DFT results

With HSE06 hybrid DFT, we obtain for In2Zn4CuLiTe8 (P-42m, #111) a calculated band gap including spin-orbit coupling of 1.54 eV.
With HSE06 hybrid DFT, we obtain for Ca2RbAsBr2 (P-3m1, #164) a calculated Eg^dir of 2.00 eV.
With r2SCAN meta-GGA, we obtain for a (150)-oriented surface of CrLaSi2 (Cmcm, #63) a specific surface energy of 1.14 J m-2.
Calculations on Cu2SeBr (R3m, #160) with rev-vdW-DF2 yield a magnetic moment per atom of 0.00 μ_B/atom.